DFT results

rhombohedral PbSnSSe in No. 160, uniaxial strain ε = +1.6% along [1-100] | r2SCAN+rVV10 | volume per atom 26.8 Å³/atom
orthorhombic Zn₃Se₂Te in No. 44 | DFT-r2SCAN | volume per atom 24.6 Å³/atom
Rb2NbF4 in I4/mmm | DFT-HSE06 (remark: doubtful: it relaxed to a cell whose proportions differ from the given one's by over 8%) | volume per atom 19.7 Å³/atom
RbNaZn2As2 in P-3m1 | DFT (LDA) | volume per atom 23.2 Å³/atom